Al₄Co₅Ge (space group P4/mmm, tetragonal), ferromagnetically ordered
functional: DFT-PBEsol
atomic volume: 11 A^3/atom

Pt₃Pd₂Co₄Fe (space group Pmm2, orthorhombic), P = 5 GPa
functional: DFT-PBEsol
atomic volume: 13 A^3/atom